Q: What does HSE06 ΔSCF on r2SCAN+rVV10 geometries give for a C atom (in a molecule with no bond to the surface; bonded to H and 2 C; one of 4 alike) of intact adsorbed benzotriazole on (101)-oriented α-cristobalite SiO2 with surface concentrations of 2.4 × 10¹⁴ OSi(CH3)3/cm² and 2.4 × 10¹⁴ OH/cm² (0.61 nm⁻² coverage) (remark: not checked against measurements; one of several forms of this termination)?
A: The core-level C 1s binding-energy shift (relative to C bonded to H and 2 C in gaseous benzotriazole, a mean over 4 such atoms) is -0.68 eV.

Task: estimate the PBEsol on HSE06 geometries result for the magnesium-zirconium pair (Mg_Al–Zr_Al) in corundum (Al2O3) (charge -1, spin 1/2, about C1 symmetry, nucleus: Zr with 6 O at 1.97 to 2.21 Å, part of the defect and with the most spin) (remark: hardly checked against measurements for such a metal; the orbital term is left out, and may be large; the isotropic part lacks core polarization).
Answer: axial ⁹¹Zr hyperfine coupling b (A∥ = a + 2b) 27.3 MHz

Task: estimate the harmonic transition-state theory on optB88-vdW//rev-vdW-DF2 result for the bimolecular surface reaction of Al(CH3)3Cl and Rh(CO)2 adsorbates to Al(CH3)2Cl and Rh(CH3)(CO)2 adsorbates on the (100) face of rhodium (remark: the same calculation in rev-vdW-DF2 missed its lab check on barriers; the path may rise further; a lower minimum lies just before the saddle; only an estimate, as no saddle converged; further bonds break past the saddle).
Answer: log10 of the forward rate constant in s⁻¹ (200 °C, per site at unit coverages) 7.5, log10 of the forward rate constant in s⁻¹ (300 °C, per site at unit coverages) 8.3 and log10 of the forward rate constant in s⁻¹ (400 °C, per site at unit coverages) 8.8

Task: estimate the transition-state theory with Eckart tunneling on PBE0-D3(BJ)//ωB97X-D3(BJ) result for the abstraction reaction Pt(CH3)2(CO)2 + OH → Pt(CH2)(CH3)(CO)2 + H2O in the gas phase (remark: not checked against measurements; overstated, as the saddle lies below the reactants).
Answer: log10 of the rate constant in cm³ molecule⁻¹ s⁻¹ (100 °C, high-pressure limit) -10.9, log10 of the rate constant in cm³ molecule⁻¹ s⁻¹ (200 °C, high-pressure limit) -11.2, log10 of the rate constant in cm³ molecule⁻¹ s⁻¹ (300 °C, high-pressure limit) -11.4 and log10 of the rate constant in cm³ molecule⁻¹ s⁻¹ (400 °C, high-pressure limit) -11.5

Q: What does r2SCAN + transition-state theory give for interstitial O in non-crystalline In-Ga oxide of metal ratio In:Ga = 2:1 (site mean) (remark: a learned potential made the glass; not checked against measurements; it may sooner change its charge at some sites; a lower hop is often missed)?
A: The log10 of the lowest-barrier hop's rate per second (charge -2, the spare oxide ion moves on, at 100 °C) is 3.2, the log10 of the lowest-barrier hop's rate per second (charge -2, the spare oxide ion moves on, at 250 °C) is 6.0 and the log10 of the lowest-barrier hop's rate per second (charge -2, the spare oxide ion moves on, at 400 °C) is 7.6.

Task: estimate the binary-encounter-Bethe (BEB) theory on G0W0 levels//ωB97X-D3(BJ) result for gaseous CuF(vtms) (name: fluoro(vinyltrimethylsilane)copper) (remark: not checked against measurements).
Answer: total electron-impact ionization cross section at 10 eV 0.0359 Å², total electron-impact ionization cross section at 12 eV 0.465 Å², total electron-impact ionization cross section at 15 eV 2.12 Å², total electron-impact ionization cross section at 20 eV 6.50 Å², total electron-impact ionization cross section at 30 eV 13.2 Å² and total electron-impact ionization cross section at 50 eV 19.3 Å²

Q: What does RPBE//rev-vdW-DF2 give for cleavage of SiH3N(CH3)2* into SiH2N(CH3)2* + H* on a tetragonal MoSi2(112) slab terminated by Si and pre-covered by 2.4 (CH3)3CN per nm² (periodic surface cell of 1.65 square nanometres) (remark: the reactant is unbound in this method, so this means little)?
A: The activation barrier from the adsorbed reactant is 1.88 eV.

Q: What does ωB97M-V//r2SCAN+rVV10 give for SnCl4 adsorbed at the bare (-111) face of monoclinic HfO2 (molecular adsorbate, areal density 0.76 nm⁻²) (remark: not checked against measurements)?
A: The adsorption energy (negative if bound) is -2.92 eV.

Q: What does r2SCAN on HSE06 geometries give for an osmium-on-titanium substitution (Os_Ti) in rutile TiO2 (charge -1, spin 1/2, about C2h symmetry, nucleus: O with 2 Ti at 1.94 to 1.95 Å and 1 Os at 2.00 Å, 2.0 Å from the atom with the most spin, mean of 2 alike)?
A: The quadrupole coupling eQVzz/h of ¹⁷O is -3.03 MHz and the net spin on the atom (in its Voronoi cell) is 0.048 electrons.

Q: What does HSE06 + transition-state theory with a kT/h prefactor give for an O vacancy defect near the interface of an amorphous SiO2 film with a β-Ga2O3(-201) substrate (5.1 Å into the amorphous SiO2 from interface 1, total charge 0, reaction: Si-Si + HF → Si-F + H-Si) (remark: one path at one site in one model; an end point may not be fully relaxed; not checked against measurements)?
A: The log10 of the zero-point-corrected forward rate per second (at 125 °C) is -2.9, the log10 of the zero-point-corrected forward rate per second (at 400 °C) is 3.8, the log10 of the zero-point-corrected reverse rate per second (at 125 °C) is -23.5 and the log10 of the zero-point-corrected reverse rate per second (at 400 °C) is -8.4.

Q: What does LAK on r2SCAN geometries give for an O atom (bonded to 1 In and 2 Ga; 3.16 Å from the defect) at an O vacancy holding one H (charge +1; as H on metal; the missing O was bonded to 1 In, 2 Ga and 1 Zn; nearest metals Ga at 2.0 Å, Zn at 2.1 Å, In at 2.3 Å, Ga at 2.4 Å and Ga at 3.4 Å) in amorphous mixed oxide of indium, gallium and zinc in the atomic proportions 2:3:1 (remark: such values missed their lab check; a learned potential made the glass; includes a lasting rearrangement of the glass)?
A: The quadrupole coupling C_Q of ¹⁷O is 4.96 MHz.

Q: What does ωB97X-D3(BJ) give for the reactant complex of the gas-phase ligand exchange HfH2Cl2 + BH3 → HfH3Cl + BH2Cl (singlet)?
A: The Hf-Cl distance (bond that the reaction breaks) is 2.33 Å, the Hf-Cl Mayer bond order (bond that the reaction breaks) is 1.17, the B-H distance (bond that the reaction breaks) is 1.26 Å, the B-H Mayer bond order (bond that the reaction breaks) is 0.66, the Hf-H distance (bond that the reaction forms) is 2.09 Å and the Hf-H Mayer bond order (bond that the reaction forms) is 0.30.

Q: What does r2SCAN+rVV10 on rescaled r2SCAN geometries give for helium interstitial migration in TaC [Fm-3m, no. 225] (remark: not checked against measurements; the barrier differs much at the rougher settings that chose the path)?
A: The migration barrier for diffusion in three dimensions (without zero-point energy) is 0.70 eV and the migration barrier for diffusion in three dimensions (with zero-point energy from r2SCAN) is 0.66 eV.

Task: estimate the r2SCAN ΔSCF on r2SCAN+rVV10 geometries result for a surface Si atom (bonded to 3 N, and to O of the adsorbate; 1.8 Å below the adsorbate-free surface's top heavy atom) beside the adsorbed product of the step NH2* + HCOOH → O2CH* + NH3 on Si3N4(10-10) (β phase, NH2: 4.5 nm⁻², NH: 4.5 nm⁻²) (0.76 nm⁻² coverage) (remark: its lab check passed, but had no case like this; the product may have lower forms).
Answer: core-level Si 2p3/2 binding energy (from the vacuum level of the adsorbate-free surface, calibrated to one measured line) 106.27 eV, core-level Si 2p3/2 binding-energy shift (relative to the substrate's own line) 0.70 eV, initial-state part of the Si 2p3/2 shift (relative to the substrate's own line) 0.59 eV and final-state (screening) part of the Si 2p3/2 shift (relative to the substrate's own line) 0.11 eV

Q: What does HSE give for V_O near the a-HfO2/a-Al2O3 interface (depth 4.1 Å in a-HfO2 from interface 1, site with 3 Hf bonds, Fermi level at the a-HfO2 valence-band maximum, referenced to O2 molecules) (remark: one site in one model; not checked against measurements)?
A: The formation energy (charge +1) is 3.31 eV, the formation energy (charge 0) is 6.82 eV, the formation energy (charge -1) is 11.77 eV and the formation energy (charge -2) is 16.86 eV.

Q: What does r2SCAN+rVV10 give for the reaction Se-Se + CH3OH → Se-OCH3 + H-Se of one molecule with one Se-Se bond in glassy GeSe2 (at one 2.31 Å bond picked for a low product, with the attacked Se bonded to 1 Se and 1 Ge, and the leaving Se to 1 Se and 1 Ge at an angle of 108° to the bond) (remark: barely checked against measurements; a learned potential made the glass; probably about 0.2 eV too low, to judge by coupled cluster on molecules; the highest of 2 saddles)?
A: The transition-state energy (relative to the free gas and the empty glass) is 1.98 eV and the activation barrier (from the molecule's lowest state beside the bond) is 2.48 eV.